| Crystal | Space group | Theory | net magnetization [μ_B/atom] |
|---|---|---|---|
| B2O3 | #9 | r²SCAN0 | 0.00 |